Simulation summary

| Crystal | Case | Functional | Remark | Result |
|---|---|---|---|---|
| bare Ru(0001) | reaction Ru(tmm)(CO)3 → Ru(tmm)(CO)2* + CO* (Ru(tmm)(CO)3 = tricarbonyl(trimethylenemethane)ruthenium) at a full inhibitor layer of acetylacetone (enol) (bound by Hacac → C5H7O2* + ½ H2; 2.5 per nm²), 1.57 nm² cell, gas at 10 Pa | transition-state theory on optB88-vdW//r2SCAN+rVV10 | not checked against measurements; from a constrained structure, not a true saddle; the inhibitors move aside, over an unknown barrier; the top may be a constrained point on the way into the layer; with estimated vibrations | Arrhenius activation energy of the reaction from the adsorbed state at 250 °C 0.96 eV; base-10 logarithm of the unimolecular rate constant from the adsorbed state in s⁻¹ at 250 °C 3.6; log10 of the rate constant of the reverse reaction in s⁻¹ at 250 °C -11.2; log10 γ (γ = reaction probability per collision) at 250 °C -8.4 |
| OH-terminated a-MoO₃ (4.1 OH/nm²) as a model for molybdenum native oxide | reaction MoOCl4 → MoOCl3* + Cl*, 10 Pa gas pressure, 1.46 nm² cell | transition-state theory on rev-vdW-DF2//r2SCAN+rVV10 | this method missed its lab check on sticking probabilities; from a constrained structure, not a true saddle; one patch of a glass that a learned potential made; with estimated vibrations | Arrhenius activation energy of the reaction from the adsorbed state at 250 °C 0.63 eV; base-10 logarithm of the unimolecular rate constant from the adsorbed state in s⁻¹ at 250 °C 6.4; log10 of the rate constant of the reverse reaction in s⁻¹ at 250 °C 6.4; log10 of the one-way (forward) rate per site in s⁻¹ at 250 °C, with no reverse reaction 0.0 |